{"compound": "Ca1 F3 Hg1", "space_group": "R3c", "method": "DFT (PBEsol)", "lattice constant a [Å]": 6.098, "lattice constant c [Å]": 15.30, "density [g/cm³]": 6.018, "mean distance to the nearest neighbour [Å]": 2.298}
{"compound": "Al2 B3 N4 P1", "space_group": "Cm", "system": "under 4.5 GPa pressure", "method": "rev-vdW-DF2", "lattice constant a [Å]": 21.72, "lattice constant b [Å]": 2.870, "lattice constant c [Å]": 3.359, "density [g/cm³]": 2.751, "mean distance to the nearest neighbour [Å]": 1.539, "shortest distance from B to its first shell of neighbours [Å]": 1.391}
{"compound": "As1 Ga1 In1 P1", "space_group": "R3m", "system": "under biaxial strain of -1.2% in the (0001) plane", "method": "DFT-LDA", "lattice constant a [Å]": 3.986, "lattice constant c [Å]": 20.10, "density [g/cm³]": 5.232, "mean distance to the nearest neighbour [Å]": 2.438, "shortest distance from In to its first shell of neighbours [Å]": 2.520, "longest distance from In to its first shell of neighbours [Å]": 2.531}
{"compound": "CsInCl4", "space_group": "P42/nmc", "method": "DFT (PBEsol)", "lattice constant a [Å]": 7.186, "lattice constant c [Å]": 8.750, "density [g/cm³]": 2.863, "mean distance to the nearest neighbour [Å]": 2.563, "shortest distance from In to its first shell of neighbours [Å]": 2.366, "longest distance from In to its first shell of neighbours [Å]": 2.366}
{"compound": "Pr2CrC2", "space_group": "Pnma", "method": "DFT (PBE)", "lattice constant a [Å]": 6.534, "lattice constant b [Å]": 5.359, "lattice constant c [Å]": 10.28}
{"compound": "K2TaNbO6", "space_group": "Pm", "system": "-4.5% biaxial strain in the (001) plane", "method": "DFT (PBEsol)", "lattice constant a [Å]": 3.826, "lattice constant b [Å]": 3.801, "lattice constant c [Å]": 9.127, "density [g/cm³]": 5.607, "mean distance to the nearest neighbour [Å]": 2.045, "shortest distance from K to its first shell of neighbours [Å]": 2.710}
{"compound": "B10 Ni1 Y2", "space_group": "Pbam", "method": "DFT (PBE)", "lattice constant a [Å]": 5.543, "lattice constant b [Å]": 11.09, "lattice constant c [Å]": 4.146}
{"compound": "Pt1 Se4 Zr1", "space_group": "P3̄m1", "system": "under biaxial strain of +0.8% in the (0001) plane", "method": "PBE+D3(BJ)", "lattice constant a [Å]": 3.759, "lattice constant c [Å]": 11.02, "density [g/cm³]": 7.416, "mean distance to the nearest neighbour [Å]": 2.608, "shortest distance from Pt to its first shell of neighbours [Å]": 2.521, "longest distance from Pt to its first shell of neighbours [Å]": 2.521}
{"compound": "Ga4 S2 Se1 Te1", "space_group": "P3m1", "system": "under biaxial strain of +0.5% in the (0001) plane", "method": "rVV10", "lattice constant a [Å]": 3.861, "lattice constant c [Å]": 15.85, "density [g/cm³]": 4.461, "mean distance to the nearest neighbour [Å]": 2.483, "shortest distance from S to its first shell of neighbours [Å]": 2.436, "longest distance from S to its first shell of neighbours [Å]": 2.440}
{"compound": "2H-WS₂", "method": "rev-vdW-DF2", "lattice constant a [Å]": 3.170, "lattice constant c [Å]": 12.40, "density [g/cm³]": 7.629, "mean distance to the nearest neighbour [Å]": 2.416, "measured": "a = 3.18 Å (tungstenite), density = 7.725 g/cm³ (single crystal, X-ray density, X-ray diffraction)"}
{"compound": "Au2 Ga1 In1 O4", "space_group": "C2/m", "system": "[001] axis strained uniaxially by -2%", "method": "DFT (r2SCAN)", "lattice constant a [Å]": 12.48, "lattice constant b [Å]": 3.174, "lattice constant c [Å]": 5.385, "density [g/cm³]": 10.09, "mean distance to the nearest neighbour [Å]": 2.033, "shortest distance from Ga to its first shell of neighbours [Å]": 1.966}
{"compound": "Ag1 Mn3 N1", "space_group": "P4̄m2", "method": "DFT (PBEsol)", "lattice constant a [Å]": 3.909, "lattice constant c [Å]": 3.791, "density [g/cm³]": 8.219, "mean distance to the nearest neighbour [Å]": 2.075, "shortest distance from Ag to its first shell of neighbours [Å]": 2.674, "longest distance from Ag to its first shell of neighbours [Å]": 2.772}
{"compound": "spinel CdCr₂S₄", "space_group": "Fd3̄m", "method": "DFT (PBE)", "lattice constant a [Å]": 10.31, "density [g/cm³]": 4.177, "mean distance to the nearest neighbour [Å]": 2.437, "shortest distance from Cd to its first shell of neighbours [Å]": 2.519, "longest distance from Cd to its first shell of neighbours [Å]": 2.519, "measured": "a = 10.21 Å (spinel), density = 4.23 g/cm³ (spinel, experimental density)"}
{"compound": "Al1 B1 N2", "space_group": "R3m", "system": "[0001] axis strained uniaxially by -0.5%", "method": "DFT (PBEsol)", "lattice constant a [Å]": 2.849, "lattice constant c [Å]": 13.94, "density [g/cm³]": 3.344, "mean distance to the nearest neighbour [Å]": 1.640, "shortest distance from Al to its first shell of neighbours [Å]": 1.803, "longest distance from Al to its first shell of neighbours [Å]": 1.873}
{"compound": "Fe2PO5", "space_group": "Imma", "method": "DFT (PBEsol)", "lattice constant a [Å]": 5.341, "lattice constant b [Å]": 5.341, "lattice constant c [Å]": 12.46, "density [g/cm³]": 4.162, "mean distance to the nearest neighbour [Å]": 1.732, "measured": "Fe2PO5 (Pnma): density = 4.18 g/cm³ (single crystal, direct density measurement)"}
{"compound": "IrRh2Sn", "space_group": "I4/mmm", "system": "+3.6% uniaxial strain along [001]", "method": "DFT (r2SCAN)", "lattice constant a [Å]": 3.941, "lattice constant c [Å]": 7.972, "density [g/cm³]": 13.86, "mean distance to the nearest neighbour [Å]": 2.787, "shortest distance from Rh to its first shell of neighbours [Å]": 2.787, "longest distance from Rh to its first shell of neighbours [Å]": 2.803}